{"formula": "SrCu3Ge2", "sg": "C2/m", "case": "(110) surface, 11.6 Å film", "xc": "GGA-PBEsol", "work function [eV]": 3.5}
{"formula": "Zr4NO", "sg": "I41md", "case": "(110) surface, 8.0 Å film", "xc": "vdW-DF3-opt2", "work function [eV]": 3.7}
{"formula": "TaMo₆", "sg": "R-3", "case": "(11-20)-oriented surface, film 17.6 angstroms in thickness", "xc": "GGA-PBEsol", "work function [eV]": 4.4}
{"formula": "GaAlAsSb", "sg": "Cm", "case": "(010)-oriented surface, film 13.3 angstroms in thickness", "xc": "MS1", "work function [eV]": 4.5}
{"formula": "Ca₂Au₂Al", "case": "film with its surfaces parallel to the (100) planes, film thickness ~15 Å, plane indexed on the ordered lattice", "xc": "r²SCAN", "work function [eV]": 2.7}
{"formula": "AgCu₈", "sg": "R-3", "case": "(0001)-oriented surface, film 12.5 angstroms in thickness", "xc": "BLYP", "work function [eV]": 4.3}
{"formula": "SrLa2", "sg": "P-3m1", "case": "(10-10) surface, 6.6 Å film", "xc": "HSE12s", "work function [eV]": 2.7}
{"formula": "Sr₂ZnAl₃", "sg": "Cm", "case": "(010)-oriented surface, film 4.7 angstroms in thickness", "xc": "HSE", "work function [eV]": 3.1}